DFT results

[rev-vdW-DF2] TS geometry for migration of atomic nitrogen into the TiSi(210) surface terminated by both Si and Ti, axes b < c < a, the most weakly bound atom of an adsorbed layer of 5.1 N atoms/nm² (5 per cell), with the others left on the surface, between its most stable site up to 2.15 Å deep and that 2.15 to 4.3 Å deep: Δr_max of the host atoms (due to all N in the cell) = 0.41 angstrom, energy cost of the host-lattice distortion caused by all N atoms in the cell together = 2.26 eV